Simulation summary

| compound | symmetry | theory | lowest optical phonon frequency at Γ (imaginary shown as negative) [1/cm] |
|---|---|---|---|
| In4AsSb3 | P-4m2 | SevenNet-l3i5 (machine-learned potential) | 30.80 |